an O vacancy near the interface of amorphous La2O3 on amorphous SiO2, 4.9 Å into the amorphous La2O3 from interface 1, at a site bonded to 4 La by HSE (remark: one site in one model; the glass itself may hold the carrier; includes a wider rearrangement of the stack; the carrier is trapped on other atoms nearby; not converged with the cell's size; this method missed its lab check) -> (-1/-2) charge transition level above the VBM of amorphous SiO2 6.62 eV, separation between the amorphous SiO2 conduction-band edge and the -1/-2 trap level, E_C − E_t 0.86 eV